First-principles data

| Compound | Symmetry | Method | Result |
|---|---|---|---|
| Ni7AlP2 | I4/mmm | r2SCAN meta-GGA | optical reflectivity R at 450 nm 54 %; optical reflectivity R at 550 nm 58 %; optical reflectivity R at 633 nm 61 %; optical reflectivity R at 650 nm 62 % |
| orthorhombic AlFeO3 | Pna21 | HSE06 hybrid DFT | calculated smallest direct gap 3.83 eV |
| YScCuGa | F-43m | r2SCAN meta-GGA | ε1 at 633 nm -0.58; imaginary part of the dielectric function at 633 nm 16 |
| orthorhombic B4MgRu | Pbam | r2SCAN meta-GGA | unscreened Drude plasma energy 3.22 eV; minimum unscreened ħω_p over polarizations 2.02 eV; lowest plasmon excitation energy 21.57 eV; fraction of incident sunlight absorbed by an opaque specimen 55 %; T_vis of a 10 nm film 29 %; spectral width of the indefinite-permittivity range 0.00 eV |